Calculated properties

* interstitial oxygen near the interface of a HfO2/SiO2 stack on Si0.5Ge0.5(001) strained to the Si lattice, 0.8 Å into the amorphous SiO2 from interface 1, the upper (001) face of Si0.5Ge0.5 against SiO2, bonded to 2 Si at charge 0, bonded to 2 Si at charge -2: TASK (remark: one site in one model; shallow levels aren't counted; includes a wider rearrangement of the stack; its rebonding leaves an atom further out short of a bond; its depth differs with its charge) lowest-energy charge state with the Fermi level at the Si0.5Ge0.5 valence band edge 0.00 e, most stable defect charge when the Fermi energy is at the bottom of the Si0.5Ge0.5 conduction band -2 e